Simulation summary

We ran BEEF-vdW on NiNbSi (Pnma, #62) and found that its density of states within about 0.4 eV of the Fermi level is 0.617 states/eV per atom.
When the AgPd2Zr(110) surface (P4/mmm, #123) (film thickness 9.7 Å) is calculated with HSE06 hybrid DFT (remark: doubtful), the work function is 4.21 eV.
When Cu substituting for Zn in ZnInGeAs3 (Cm) (1 in 6) is calculated with HSE06 hybrid DFT, the density of states within about 0.4 eV of the Fermi level is 0.120 states/eV per atom.
When cadmium replacing gallium in Ga2Cu9Sc (C2/m, #12) (1/6 substitution) is calculated with DFT (PBEsol), the density of states within about 0.4 eV of the Fermi level is 0.467 states/eV per atom.